DFT results

Task: estimate the PBEsol+DMFT result for Fe₂HfGe (space group Fm-3m).
Answer: highest long-lived on-site d-electron moment in the paramagnetic (PM) phase 0.074 Bohr magnetons and largest equal-time local magnetic moment of any d shell 1.632 Bohr magnetons